With DFT (PBEsol), we obtain for Pt2FeMg (P4/mmm, #123) (+1% isotropic strain within the (001) plane) (remark: without LO-TO splitting) a highest zone-center phonon of 304 cm⁻¹.